Simulation summary

Compound & Space group & Theory & Remark & Formation energy [eV/atom] & observed \\
\hline
Hf1 S1 & I41md, tetragonal & MS1 & - & -1.5 & - \\
Ag1 Li3 O6 Si2 & P21, monoclinic & r²SCAN & - & -2.4 & - \\
Ge1 Ir1 Nb1 & P-6m2, hexagonal & optB88-vdW & - & -0.4 & - \\
Al2Y & I4/mmm & HSE & - & -0.3 & Al2Y (Fd-3m): formation enthalpy -151 kJ/mol (298 K) \\
Au1 Cu1 K2 S2 & C2/m, monoclinic & WC & doubtful: it includes the strain energy of another functional's geometry & -0.7 & - \\
Cu2ZrSTe2 & C2/m & MS-B86bl & doubtful: it includes the strain energy of another functional's geometry & -0.7 & - \\
Al1 As2 Sb1 & Cm, monoclinic & SG4 & - & -0.1 & - \\
In2 Te5 & C2/m, monoclinic & r2SCAN+D3(BJ) & - & -0.3 & In2 Te5 (phase not stated): formation enthalpy -175.3 kJ/mol (298.15 K) \\